Computed values

Task: estimate the r²SCAN+rVV10 result for LuFe2O4 (R-3m).
Answer: Fe spin magnetic moment m_s 3.54 μB